Computed values

1. USbS (P4/nmm, tetragonal): LDA (VWN) magnetic moment per atom 0.8 μ_B/atom
2. CsK2RhO2 (I4/mmm), +2% biaxial strain in the (001) plane: SCAN+rVV10 magnetic moment per atom 0.3 μ_B/atom
3. Sr2FeCrSe6 (Fm-3m): LAK magnetic moment per atom 0.8 μ_B/atom
4. OsTe₂Br₁₂ (C2/m, monoclinic): rVV10 magnetic moment per atom 0.1 μ_B/atom
5. PrCuO₃ (R-3c, rhombohedral), sheared by +2.25% between the [11-20] and [0001] axes: hybrid DFT (HSE06) (remark: doubtful) magnetic moment per atom 0.4 μ_B/atom
6. Fe₃Co₃Pt₂ (Fmmm, orthorhombic), under biaxial strain of -2.25% in the (010) plane: DFT (r2SCAN) (remark: doubtful: it relaxed to a cell whose proportions differ from the given one's by over 8%) magnetic moment per atom 2.0 μ_B/atom
7. Hg₂Mn₃Se₄Te (Imm2, orthorhombic): hybrid DFT (HSE06) magnetic moment per atom 1.5 μ_B/atom
8. Mn₆FeInO₂ (Fm-3m, cubic): MVS magnetic moment per atom 2.6 μ_B/atom